Calculated properties

- a free-standing (101) film of 6 cation layers cut from tetragonal (P42/nmc) Hf0.5Zr0.5O2, indexed on a 3.6 × 3.6 × 5.2 Å cell, Hf and Zr in alternate planes, bare, doped with 1 N for O and 1 F for O per 45 Å² cell, dopants in the middle layers: LDA on r2SCAN+rVV10 geometries (remark: not checked against measurements; the doped film is only metastable) solution energy of N taking up HF and NH3 and giving off H2O 1.830 eV per N, magnitude of the change in the vacuum-level step ΔE_vac due to doping 0.13 eV